Computed values

[MACE-MPA-0+D3(BJ) (machine-learned potential)] CuAgB2O4 (space group C2): formation enthalpy = -1.57 eV/atom
[DFT (r2SCAN)] Ga2Al2As3Bi (space group Cmm2): formation enthalpy = -0.35 eV/atom
[DFT-PBEsol] MgRuIn (space group Pmmm): formation enthalpy = -0.01 eV/atom
[MS-B86bl] Hg2Zn2SeS3 (space group C2) (remark: doubtful: it includes the strain energy of another functional's geometry): formation enthalpy = -0.38 eV/atom
[BEEF-vdW] Ta7NbMo4 (space group I4/mmm): formation enthalpy = -0.12 eV/atom
[DFT (LDA)] Li5AuCu4 (space group Cmmm): formation enthalpy = -0.13 eV/atom
[hybrid DFT (HSE06)] Ca2MgTe3 (space group P-3m1) (remark: doubtful: it includes the strain energy of another functional's geometry): formation enthalpy = -1.54 eV/atom
[hybrid DFT (HSE06)] LaAs2P (space group Pm) (remark: doubtful: it includes the strain energy of another functional's geometry): formation enthalpy = -0.90 eV/atom
[rSCAN] YMo2Si2C (space group P4/mmm): formation enthalpy = -0.51 eV/atom
[DFT-PBEsol] Ta2W2Ir (space group I4/mmm): formation enthalpy = -0.21 eV/atom
[PET-OMAD-S (machine-learned potential)] CaAlSi (space group Imma): formation enthalpy = -0.39 eV/atom
[DFT-PBEsol] Al2CTe (space group I-42d): formation enthalpy = -0.15 eV/atom
[hybrid DFT (HSE06)] LiSr2CuO4 (space group P4/mmm): formation enthalpy = -1.94 eV/atom
[PET-MAD-S 1.6 (machine-learned potential)] PbZn3SSe3 (space group Pmm2): formation enthalpy = -0.72 eV/atom
[hybrid DFT (HSE06)] LaRuBN (space group P4/nmm) (remark: doubtful: it includes the strain energy of another functional's geometry): formation enthalpy = -0.96 eV/atom
[MACE-MPA-0 (machine-learned potential)] PbB2HfS6 (space group R-3): formation enthalpy = -0.71 eV/atom